Calculations on Ba3Sc2Cu2O5S2 in I4/mmm (-2.25% uniaxial strain along [001]) with PBEsol yield a lowest optical-branch frequency at the BZ center (negative for an imaginary mode) of 39.20 cm-1, a direction-averaged optical dielectric constant of 6.088 and a long-wavelength refractive index n∞ averaged over polarisation directions of 2.467. Calculations on MgInAlO4 in Imma with r²SCAN yield a lowest optical-branch frequency at the BZ center (negative for an imaginary mode) of 109.2 cm-1.